monoclinic HfO2 (P21/c), Ti on Hf's site next to Zr on Hf's site, charge -2, spin 1, about C1 symmetry, nucleus: O with 3 Hf at 2.09 to 2.18 Å and 1 Ti at 2.29 Å, 2.29 Å from the atom with the most spin; r2SCAN on HSE06 geometries; quadrupolar coupling constant χ of oxygen-17: -0.69 MHz; Voronoi atomic spin population ρ: 0.028 electrons